DFT results

## ordered Hf0.5Ti0.5O2, (100) film, film thickness ~8 Å
DFT-PBEsol results
conduction band minimum below the vacuum level: 3.8 eV

## (110)-oriented tetragonal Fe5Co4Ni surface (No. 123), 5.9-Å-thick slab
DFT-r2SCAN results
remark: doubtful: it includes the strain energy of another functional's geometry
surface energy: 2.4 J m-2

## wurtzite-derived ZnSiN2
DFT-PBEsol results
volume per atom: 10 Å3/atom

## orthorhombic TiVWNbO8 (No. 47)
SevenNet-l3i5 (machine-learned potential) results
remark: doubtful: it relaxed to a cell whose proportions differ from the given one's by over 8%
volume per atom: 12 Å3/atom

## B3 BeTe
DFT-PBEsol results
electron effective mass m*: 0.34 m_0

## cubic ordered Sn0.125Si0.375Ge0.5 (No. 215)
MACE-MPA-0 (machine-learned potential) results
volume per atom: 23 Å3/atom

## Zr3Si3N8 (Pm)
DFT (LDA) results
remark: doubtful
orientationally averaged effective hole mass (harmonic average): 1.726 m_0

## (100)-oriented tetragonal YRu2Si2 surface (No. 139), 4.1-Å-thick slab
DFT-PBEsol results
work function: 4.4 eV

## WMoTe4 (P-6m2), Sb substituting for Te (next to 3 Mo), 1 in 16
rev-vdW-DF2 results
unit-cell parameter a: 3.526 Å
unit-cell parameter c: 14.00 Å
mean distance between the dopant and its 3 nearest neighbours: 2.780 Å
relative change in mean atomic volume: -1.062 %

## MgZn3O4 (P3m1), (11-20) surface, 8.1 Å film
PET-OMAD-S (machine-learned potential) results
surface energy: 1.1 J m-2

## wurtzite ZnS (P63mc), (10-10) surface, 16.4 Å film
DFT-PBE results
E_vac − E_VBM: 6.0 eV
measured: ZnS (phase not stated): ionisation energy = 7.5 eV

## cubic BeCo (No. 221)
DFT-PBEsol results
theoretical energy gap: 0.0 eV